Simulation summary

Compound, Symmetry, System, Method, Remark, Result
Na2Y(CO3)2(OH), "C2/c, No. 15", -, GW (G0W0 from r2SCAN), -, calculated band gap 8.47 eV
(010)-oriented GdPd surface, "Cmcm, No. 63", -, RPBE, -, adsorption energy of intact N2 (RPBE) -0.19 eV
NaBaPt, F-43m, (110) surface, PBE, -, surface energy σ 0.37 J/m2
(100)-oriented ScAg2Al surface, "Fm-3m, No. 225", -, PBE, -, surface energy σ 1.30 J/m2
"WSe2, doped with 10^20.6 cm⁻³ Nb, grown at 800 °C with anion share 0.3", -, -, our DFT code (r2SCAN), an upper limit, log₁₀(compensating charge density/cm⁻³) 12
La2BrClF4, "R3m, No. 160", -, r2SCAN+D3, -, atomic volume 19.5 Å³/atom
(0001)-oriented ordered HfNI0.5Cl0.5 surface, "P-3m1, No. 164", -, r2SCAN+D4, -, surface energy σ 0.08 J/m2
LiMg3, "P4/mmm, No. 123", -, "r2SCAN (on a learned potential's structures, which DFT didn't relax again where its forces were small, with any size correction from that potential's own relaxations)", -, 3D migration barrier of interstitial H 0.32 eV
chalcopyrite CdSiAs2, I-42d, neutral Cd vacancy, r2SCAN, -, change in net magnetic moment per vacancy 0.00 Bohr magnetons
KLiSb2O6, R3, -, DD-RSH-CAM, -, bandgap calculated with the DD-RSH-CAM functional 3.97 eV
Pt3Ga7, Im-3m, "(110) surface, another cut", r2SCAN+rVV10, -, surface energy σ 1.37 J/m2
"Si with 16% Ge, doped with 10^19.97 cm⁻³ Ga, grown at 900 °C", -, -, VASP (PBEsol), -, log10 of the free hole concentration p in cm⁻³ 19.97; log₁₀(compensating charge density/cm⁻³) 13.34; log₁₀(solubility/cm⁻³) 20.18; dopant supersaturation -0.0748 eV
W2MoC3, R32, -, r2SCAN, -, net spin moment 0.00 μ_B/atom
aluminum-doped germanium grown at 850 °C with a dopant concentration of 10^19.9 cm⁻³, -, -, VASP (PBEsol with hybrid band edges), "in holes, at the solubility limit", log10 of the maximum achievable doping in cm⁻³ 20.41
TaVO5, "P21/c, No. 14", -, r2SCAN+rVV10, -, volumetric mass density 4.67 g/cm³; decomposition energy (negative if stable) -16 meV atom⁻¹; E_coh per atom 6.77 eV/atom
LaAuO2, "R-3m, No. 166", -, r2SCAN, -, atomic volume 19.4 Å³/atom